Relaxed structures from a DFT study of an extra O atom in amorphous Ru70Ta30

They can include metastable forms, forms that only their symmetry keeps from distorting, and reference structures, such as a clean host or a free molecule. Many lattices were held, and may come from another functional. Learned potentials proposed many of the starting structures, and made any amorphous part.

A cell of the glass with one added O atom (1 O, 70 Ru and 30 Ta atoms), relaxed in r2SCAN:
101
Lattice="11.5309 -0.0027 -0.241 -0.001 11.5664 0.2588 -0.2352 0.2482 11.3906" pbc="T T T"
Ru 9.394 1.989 -0.152
Ru 0.366 2.318 0.053
Ta 1.219 5.133 0.207
Ru 6.323 1.212 0.294
Ru 2.034 0.341 0.598
Ru 10.376 4.399 0.738
Ru 4.26 5.454 0.891
Ru 3.833 9.559 0.967
O 2.064 3.426 1.064
Ta 5.467 7.711 1.28
Ru 8.408 11.441 1.44
Ru 11.115 0.069 1.475
Ta 7.829 2.892 1.637
Ru 6.703 5.255 1.611
Ta 9.006 6.613 1.628
Ta 1.172 9.629 1.668
Ru 4.144 0.668 1.847
Ru 5.172 3.054 1.812
Ru 11.416 6.919 1.788
Ru 2.627 7.163 1.954
Ru 7.72 8.794 2.051
Ru 10.469 2.379 2.321
Ta 5.994 10.555 2.434
Ru 10.297 9.238 2.511
Ta 1.57 2.186 2.648
Ru 3.023 4.49 2.951
Ru 0.217 4.656 3.121
Ru 8.97 4.52 3.253
Ru 6.416 1.24 3.379
Ru 9.206 0.145 3.5
Ta 3.556 9.026 3.513
Ta 4.719 6.203 3.62
Ru 2.105 11.34 3.584
Ru 7.428 6.618 3.794
Ru 4.003 2.178 3.982
Ru 6.318 3.982 3.971
Ru 1.052 8.381 4.092
Ru 5.93 8.624 4.352
Ru 8.566 9.02 4.384
Ta 10.235 6.941 4.483
Ru 0.129 1.248 4.65
Ta 1.698 5.978 4.595
Ta 11.155 10.289 4.714
Ru 4.537 11.156 4.721
Ta 8.19 2.256 4.75
Ta 10.73 3.644 4.934
Ru 1.769 3.494 5.306
Ta 4.192 4.155 5.614
Ru 3.425 7.458 5.672
Ru 2.533 0.964 5.768
Ru 8.562 5.459 5.812
Ru 2.336 9.979 5.903
Ta 7.521 10.823 5.862
Ru 5.916 6.042 5.951
Ru 9.897 0.739 6.143
Ta 5.31 1.347 6.205
Ru 7.519 7.988 6.524
Ru 6.784 3.549 6.664
Ta 0.629 7.948 6.733
Ru 9.832 9.34 6.654
Ta 4.954 9.443 6.76
Ru 0.558 2.145 7.133
Ru -0.057 5.162 7.059
Ru 9.329 3.345 7.188
Ru 7.666 1.198 7.402
Ta 2.572 5.624 7.456
Ru 9.864 6.964 7.622
Ru 3.137 2.712 7.671
Ta 0.787 11.053 7.751
Ru 4.788 7.161 8.047
Ru 3.453 11.373 8.119
Ru 5.167 4.526 8.245
Ru 2.538 8.623 8.224
Ta 7.59 5.868 8.33
Ru 9.579 10.977 8.546
Ru 6.04 11.008 8.576
Ta 7.803 9.108 8.734
Ta 10.503 1.878 8.906
Ru 11.194 9.086 8.911
Ru 5.183 1.908 8.964
Ru 1.13 3.805 9.094
Ru 0.839 6.514 9.186
Ta 7.621 3.01 9.328
Ru 10.267 4.662 9.339
Ru 1.724 1.25 9.417
Ru 3.269 5.131 9.85
Ta 4.717 9.047 9.789
Ru 8.059 0.339 9.926
Ru 5.657 6.368 10.243
Ta 9.873 6.996 10.247
Ru 1.946 10.165 10.188
Ru 11.23 11.356 10.595
Ru 2.944 7.478 10.746
Ru 5.509 3.923 10.795
Ta 4.143 11.778 10.751
Ru 7.974 5.018 10.867
Ta 3.059 2.919 11.035
Ru 7.51 7.802 10.962
Ru 0.557 8.127 11.324
Ru 6.439 10.331 11.293
Ta 9.366 9.789 11.371

A cell of the glass with one added O atom (1 O, 70 Ru and 30 Ta atoms), relaxed in r2SCAN:
101
Lattice="11.5488 0.2423 -0.2556 0.2432 11.6924 0.1733 -0.2446 0.166 11.2728" pbc="T T T"
Ru 10.225 3.713 0.191
Ru 5.789 0.847 0.429
Ta 3.996 10.593 0.357
Ta 9.676 6.397 0.487
Ru 8.317 0.226 0.581
Ta 9.81 9.562 0.762
Ta 0.814 7.451 0.931
Ru 4.945 8.089 0.921
Ru 10.994 0.92 1.011
Ru 1.256 2.637 1.014
Ru 7.68 4.793 1.13
Ru 1.911 0.074 1.517
Ru 7.688 7.841 1.473
Ru 3.362 4.16 1.806
Ru 3.085 6.655 1.951
Ru 6.35 10.171 1.956
Ru 8.615 2.441 2.111
Ta 5.794 2.847 2.051
Ru 0.657 5.073 2.116
Ta 5.607 5.901 2.349
O 1.905 8.643 2.327
Ru 0.179 9.885 2.509
Ru 10.381 7.564 2.589
Ru 4.243 0.2 2.658
Ru 9.715 4.781 2.748
Ru 7.045 0.518 2.906
Ta 11.189 2.758 2.983
Ta 3.653 9.438 3.131
Ru 9.888 11.801 3.197
Ta 2.892 2.346 3.357
Ta 8.529 9.52 3.428
Ru 6.012 8.14 3.557
Ru 7.356 4.265 3.829
Ta 1.201 7.503 3.872
Ru 8.333 6.686 3.999
Ta 1.404 11.576 4.118
Ru 4.667 4.39 4.174
Ru 2.072 4.716 4.28
Ru 5.352 1.897 4.446
Ru 3.769 6.904 4.428
Ru 11.179 5.762 4.615
Ta 8.075 2 4.801
Ru 11.203 10.161 4.912
Ta 5.917 10.732 4.932
Ru 3.441 0.472 5.339
Ru 10.495 0.982 5.337
Ru 10.164 7.982 5.262
Ru 1.266 2.149 5.391
Ru 6.236 6.196 5.448
Ru 2.487 9.325 5.478
Ru 8.512 11.066 5.47
Ta 10.477 3.606 5.764
Ru 7.524 8.562 5.769
Ru 4.955 8.537 5.898
Ru 6.112 3.555 6.21
Ru 1.644 6.772 6.182
Ru 8.333 4.799 6.274
Ru 3.584 3.068 6.413
Ta 3.858 5.648 6.743
Ru 1.421 11.309 6.72
Ru 6.201 0.855 6.765
Ru 1.169 4.253 7.019
Ru 10.907 6.477 7.191
Ru 9.554 9.415 7.343
Ru 4.179 10.611 7.291
Ta 8.918 0.626 7.423
Ru 0.622 8.796 7.368
Ta 8.479 6.916 7.634
Ru 3.248 8.165 7.792
Ru -0.038 1.729 7.877
Ru 6.013 7.538 7.924
Ta 6.925 10.128 7.929
Ta 2.539 1.492 8.035
Ru 7.896 2.865 7.993
Ru 10.154 4.209 8.251
Ta 6.168 4.992 8.37
Ru 11.351 11.277 8.423
Ru 5.26 2.573 8.593
Ta 1.592 6.389 8.788
Ru 3.246 4.092 8.913
Ta 2.201 10.207 9.106
Ru 6.91 0.701 9.389
Ta 10.955 8.599 9.441
Ru 4.592 11.858 9.55
Ru 4.816 9.084 9.615
Ta 0.773 3.461 9.737
Ru 8.301 5.205 9.719
Ru 4.146 6.451 9.735
Ru 8.331 8.256 9.833
Ru 9.225 10.786 9.77
Ru 11.009 6.032 9.919
Ta 9.911 1.704 10.037
Ru 1.118 0.829 10.23
Ru 2.485 8.214 10.637
Ta 7.323 2.943 10.728
Ta 6.406 6.779 10.743
Ru 5.027 4.181 10.945
Ta 6.706 10.09 10.872
Ta 3.293 2.297 11.097
Ru 2.013 5.403 11.097
Ru 0.375 10.274 11.177

A cell of the glass with one added O atom (1 O, 70 Ru and 30 Ta atoms), relaxed in r2SCAN:
101
Lattice="11.7576 -0.0769 0.1308 -0.0776 11.8191 0.1253 0.1297 0.1195 10.9667" pbc="T T T"
Ru 9.766 7.466 0.411
Ru 7.552 3.062 0.541
Ru 0.808 7.544 0.584
Ru 11.121 1.404 0.848
Ta 2.359 9.649 0.783
Ta 8.569 9.637 0.752
Ru 11.628 4.154 1
Ru 3.757 4.503 1.093
Ru 3.507 7.331 1.198
Ru 5.336 10.599 1.268
Ru 3.373 0.217 1.605
Ru 7.318 0.564 1.606
Ta 6.11 4.854 1.644
Ta 1.781 2.435 1.695
Ru 8.804 5.344 1.738
Ta 6.262 7.831 1.734
Ru 5.038 2.319 1.926
Ru 0.731 11.509 2.141
Ru 1.774 5.492 2.166
Ta 9.608 3.006 2.271
Ru 9.695 11.268 2.295
Ta 11.101 6.251 2.48
Ta 11.284 9.191 2.47
Ru 7.151 10.04 2.983
Ru 8.835 7.844 3.092
Ru 4.333 9.142 3.078
Ru 1.831 7.904 3.228
Ru 7.283 2.72 3.304
Ru 4.334 6.331 3.491
Ru 0.168 3.64 3.561
Ru 3.017 3.793 3.635
Ta 5.627 0.526 3.686
Ru 7.157 6.076 3.662
Ta 11.131 0.971 3.818
Ta 2.206 10.324 3.883
Ru 1.964 1.341 3.975
Ru 8.312 0.42 4.088
Ru 5.434 4.05 4.371
Ru 9.767 5.399 4.378
O 3.898 0.548 4.681
Ta 1.245 5.803 4.739
Ru 11.067 7.869 4.726
Ta 6.368 8.489 4.809
Ru 9.096 9.743 4.772
Ru 9.444 2.543 4.877
Ru 11.609 10.603 5.055
Ta 3.491 7.679 5.722
Ta 4.07 2.169 5.834
Ru 1.703 3.229 5.843
Ta 7.843 4.379 5.799
Ru 5.796 6.278 5.835
Ru 6.814 10.899 5.801
Ru 3.462 5.094 5.936
Ru 8.587 7.244 5.906
Ru 4.111 10.036 5.859
Ru 6.76 1.87 5.98
Ru 11.003 3.969 6.1
Ru 1.299 8.798 6.199
Ru 2.041 11.526 6.346
Ru 11.76 1.277 6.351
Ta 9.409 11.797 6.629
Ta 11.096 6.551 6.944
Ru 10.395 9.155 6.949
Ru 5.582 4.05 7.104
Ta 7.734 9.304 7.526
Ru 9.669 2.418 7.707
Ru 1.729 6.209 7.653
Ru 5.299 8.516 7.777
Ru 9.262 5.02 7.947
Ta 0.219 10.962 7.916
Ta 5.171 11.196 7.872
Ta 0.422 3.941 8.071
Ta 6.974 6.319 8.115
Ru 7.599 0.573 8.177
Ta 2.377 1.269 8.2
Ru 3.117 3.801 8.226
Ru 4.309 6.102 8.234
Ru 5.003 1.847 8.256
Ru 2.688 10.097 8.545
Ta 7.472 3.189 8.684
Ru 9.431 7.515 8.77
Ru 11.195 1.148 9.166
Ta 0.238 8.378 9.163
Ru 9.385 10.485 9.179
Ru 2.9 7.795 9.531
Ru 5.317 4.179 9.777
Ru 11.281 5.848 9.763
Ru 6.808 10.744 10.031
Ru 1.15 2.875 10.113
Ru 7.311 8.242 10.079
Ta 9.968 3.622 10.23
Ru 4.043 11.614 10.159
Ta 2.191 5.406 10.266
Ru 1.634 0.306 10.437
Ru 8.126 5.713 10.38
Ru 4.885 9.085 10.406
Ta 9.054 0.818 10.557
Ta 6.028 1.378 10.605
Ru 3.617 2.397 10.626
Ru 5.434 6.537 10.597
Ru 11.51 10.282 10.996
